Simulation summary

## Ca₂MnI₆ in R-3, No. 148
r2SCAN+U+rVV10 results
E_hull: 10 meV atom⁻¹
mass density: 4.34 g/cm^3
formation energy with SOC: -1.486 eV per atom

## usovite (Ba₂CaMgAl₂F₁₄), (3 1 0) surface plane, terminated by a half layer of F over 3 F, a half layer of F and 2 F, from the bulk band edges
HSE06 results
ionization potential (IP): 10.43 eV

## Co(BF4)F in C2/c, (110) surface, ending in F over BF
r2SCAN+U results
direction-averaged surface stress (tensile positive): 0.2 N/m

## beta-K₂CO₃ in C2/c, No. 15, N_O center, Wyckoff position 8f (0.17, 0.4, 0.69), at the chemical potential limit most favorable to the defect
r2SCAN with HSE06 band edges results
ΔHf (EF = E_VBM + Eg/2): 1.76 eV

## EuMgH4 in Cmc21, neutral H vacancy, site 4a at 0 0.07 0.6, H-rich
r2SCAN results
defect formation energy: 0.96 eV

## MgCrO₄ in Cmcm, No. 63, P_Cr center
DD-RSH-CAM results
remark: further charges may be stable
E(0/-1) - E_VBM: 2.89 eV
E_CBM - E(0/-1): 2.75 eV

## Ca₂NF in Fd-3m, No. 227, self-trapped hole
r2SCAN results
EST: 0.51 eV
energy level above the valence band maximum: 1.13 eV
lattice distortion energy: 0.62 eV

## high-temperature BaGeO₃, (1 0 0) surface plane, terminated by Ge over Ba₂O₆, from the bulk band edges
HSE06 results
conduction band minimum below the vacuum level: 1.47 eV

## Sc₂TeO₆ in P4₂/mnm, No. 136, V_Te center, at the defect's most favorable μ limit
r2SCAN with HSE06 band edges results
charge-state +4 formation energy (EF at the VB maximum): 6.28 eV
charge-state +3 formation energy (EF at the VB maximum): 6.61 eV
charge-state +2 formation energy (EF at the VB maximum): 7.86 eV
charge-state +1 formation energy (EF at the VB maximum): 9.12 eV
charge-state -1 formation energy (EF at the VB maximum): 12.46 eV
charge-state -2 formation energy (EF at the VB maximum): 14.12 eV

## half-Heusler DyPtSb, (1 1 0) surface plane, terminated by DyPtSb over DyPtSb
r2SCAN results
remark: 4f levels left out
direction-averaged surface stress (tensile positive): 1.3 N/m

## CrNbTe₄ in P2/m, No. 10
r2SCAN+rVV10 results
ΔEf: -0.42 eV per atom

## Pt₂VS₆ in P-1, No. 2
r2SCAN+rVV10 results
ionisation energy of the monolayer: 6.04 eV
monolayer electron affinity: 5.87 eV
net magnetic moment of the monolayer: 1 μB per formula unit
layer height h from lowest to highest nucleus: 2.86 Å
centre-to-centre layer separation in the crystal: 5.66 Å
d_min (interlayer, atom to atom): 3.51 Å